Computed values

At the rSCAN level, a 2D slab of AsCd2I (on the lattice of Cd2AsBr) shows an EA of 3.73 eV.
At the HSE06@PBE level, a 2D slab of BiInSe2Te (remark: doubtful) shows an EA of 4.87 eV.
According to PBEsol, a 2D slab of C5Sn3 (remark: doubtful) has an EA of 4.12 eV.
At the r2SCAN level, a 2D slab of ordered SnSe0.5Te1.5 (remark: doubtful) shows an EA of 4.62 eV.